amorphous In-Zn oxide (In:Zn = 1:3), In atom (neighbours O at 2.11, 2.18, 2.19 and 2.27 Å; nearest metal Zn at 3.01 Å; 2.17 Å from the defect) with the most spin in its sphere at an O vacancy (charge +1; the missing O was bonded to 2 In and 1 Zn; nearest metals Zn at 1.8 Å, In at 2.2 Å, In at 2.3 Å, Zn at 3.2 Å and Zn at 3.3 Å)
functional: LAK on r2SCAN geometries
remark: not checked against measurements; a learned potential made the glass; it may ionize in a larger cell; the isotropic part lacks core polarization; this form is never the stable one in HSE06
A_iso(¹¹⁵In): 3696 MHz
¹¹⁵In hyperfine coupling tensor principal component (smallest in magnitude): 3616 MHz
intermediate-magnitude principal value of the ¹¹⁵In hyperfine tensor: 3626 MHz
principal ¹¹⁵In hyperfine coupling constant of greatest magnitude: 3848 MHz

InGaZnO4 (amorphous), In atom (neighbours O at 2.06, 2.10, 2.10, 2.18 and 2.21 Å; nearest metal In at 3.17 Å; 4.57 Å from the defect) at an O vacancy (charge +1; the missing O was bonded to 2 In and 1 Ga; nearest metals In at 1.9 Å, In at 2.0 Å, Ga at 2.6 Å, Ga at 2.7 Å and In at 3.5 Å)
functional: LAK on r2SCAN geometries
remark: not checked against measurements; a learned potential made the glass; the isotropic part lacks core polarization
A_iso(¹¹⁵In): 25.4 MHz
¹¹⁵In hyperfine coupling tensor principal component (smallest in magnitude): 24.6 MHz
intermediate-magnitude principal value of the ¹¹⁵In hyperfine tensor: 24.8 MHz
principal ¹¹⁵In hyperfine coupling constant of greatest magnitude: 27.0 MHz

a-InGaZnO (In:Ga:Zn = 5:1:6), In atom (neighbours O at 2.07, 2.07, 2.09 and 2.13 Å; H at 2.28 Å; nearest metal Zn at 3.22 Å; 2.28 Å from the defect) at interstitial H (charge 0; as H on metal; nearest metals Zn at 1.7 Å, In at 2.3 Å, In at 2.5 Å, In at 3.1 Å and Zn at 3.2 Å)
functional: LAK on r2SCAN geometries
remark: a learned potential made the glass; the structure isn't a minimum in HSE06; the isotropic part lacks core polarization; this form is never the stable one in HSE06
A_iso(¹¹⁵In): -153 MHz
¹¹⁵In hyperfine coupling tensor principal component (smallest in magnitude): -143 MHz
intermediate-magnitude principal value of the ¹¹⁵In hyperfine tensor: -156 MHz
principal ¹¹⁵In hyperfine coupling constant of greatest magnitude: -158 MHz

In-Zn-O in the amorphous phase (In:Zn at. ratio 1:5), In atom (neighbours O at 2.13, 2.14, 2.15, 2.16 and 2.18 Å; nearest metal Zn at 2.92 Å; 4.47 Å from the defect) at interstitial H (charge 0; as H on metal; nearest metals Zn at 1.8 Å, In at 2.0 Å, Zn at 2.8 Å, Zn at 2.9 Å and Zn at 3.0 Å)
functional: LAK on r2SCAN geometries
remark: a learned potential made the glass; the structure isn't a minimum in HSE06; the isotropic part lacks core polarization; this form is never the stable one in HSE06
A_iso(¹¹⁵In): -23.3 MHz
¹¹⁵In hyperfine coupling tensor principal component (smallest in magnitude): -21.0 MHz
intermediate-magnitude principal value of the ¹¹⁵In hyperfine tensor: -24.1 MHz
principal ¹¹⁵In hyperfine coupling constant of greatest magnitude: -24.7 MHz